Calculated properties

Within MACE-MPA-0 (machine-learned potential), ZnCo4Fe (C2/m) is found to have a ΔH_f of 0.02 eV per atom.
Within HSE06, Rh2Cu3 (R-3m) is found to have a ΔH_f of 0.04 eV per atom.
Within r2SCAN, Al4In2As5P (P3m1) is found to have a ΔH_f of -0.53 eV per atom.
Within PBEsol, Mg3SSeTe (Imm2) is found to have a ΔH_f of -1.12 eV per atom.
CoMnTi4 (Cmmm) was studied in RPA@r²SCAN, where its ΔH_f equals -0.17 eV per atom.
Au2SiO3 (P21/m) was studied in GAM (remark: doubtful: it includes the strain energy of another functional's geometry), where its ΔH_f equals -0.99 eV per atom.
HfAgCuAl (F-43m) was studied in LDA, where its ΔH_f equals -0.23 eV per atom.
InTa2Se2S2 (Cm) was studied in PBEsol, where its ΔH_f equals -0.91 eV per atom.